We ran PET-OMAD-S (machine-learned potential) on LaY3Si4 (Cm, no. 8) (Cm site ordering, fraction of unlike pairs = 44%) and found that its transverse sound velocity vt of the polycrystalline aggregate is 3.271 km s⁻¹ and its elastic Debye temperature θD is 384.9 K.
We ran DFT-r2SCAN on CaNb2S6 (C2/m) and found that its transverse sound velocity vt of the polycrystalline aggregate is 2.533 km s⁻¹ and its elastic Debye temperature θD is 290.3 K.
We ran MACE-MPA-0 (machine-learned potential) on MnPd6In (Cmcm) and found that its transverse sound velocity vt of the polycrystalline aggregate is 2.132 km s⁻¹ and its elastic Debye temperature θD is 283.0 K.
We ran PBEsol+D3 on CaZnAs (C2/m, no. 12) and found that its transverse sound velocity vt of the polycrystalline aggregate is 2.467 km s⁻¹ and its elastic Debye temperature θD is 295.9 K.
We ran DFT-PBEsol on Au2CdSiS2Se2 (C2) and found that its transverse sound velocity vt of the polycrystalline aggregate is 1.158 km s⁻¹ and its elastic Debye temperature θD is 137.2 K.
We ran PET-OMat-S (machine-learned potential) on MgZnHg2SeTe3 (Aem2, no. 39) and found that its transverse sound velocity vt of the polycrystalline aggregate is 1.598 km s⁻¹ and its elastic Debye temperature θD is 167.0 K.
We ran DFT-r2SCAN on YAgSe2 (C2/m, no. 12) and found that its transverse sound velocity vt of the polycrystalline aggregate is 1.808 km s⁻¹ and its elastic Debye temperature θD is 202.9 K.
We ran DFT-r2SCAN on MnB (I41/amd) and found that its transverse sound velocity vt of the polycrystalline aggregate is 5.537 km s⁻¹ and its elastic Debye temperature θD is 894.0 K. As measured, MnB (Pnma) has a Debye temperature of 356 K (calorimetric, low-temperature specific heat).
When Al5PAs3Sb (Imm2, no. 44) is calculated with DFT-r2SCAN, the transverse sound velocity vt of the polycrystalline aggregate is 3.450 km s⁻¹ and the elastic Debye temperature θD is 397.8 K.
We ran DFT-PBEsol on Pd6NiBi (P4/mmm, no. 123) and found that its transverse sound velocity vt of the polycrystalline aggregate is 1.833 km s⁻¹ and its elastic Debye temperature θD is 248.9 K.
When V3MnGa2C2 (P-6m2, no. 187) is calculated with PET-OMat-S (machine-learned potential), the transverse sound velocity vt of the polycrystalline aggregate is 4.096 km s⁻¹ and the elastic Debye temperature θD is 592.8 K.
When Mn2SiSe4 (I-42m, no. 121) is calculated with DFT-PBEsol, the transverse sound velocity vt of the polycrystalline aggregate is 1.709 km s⁻¹ and the elastic Debye temperature θD is 197.8 K.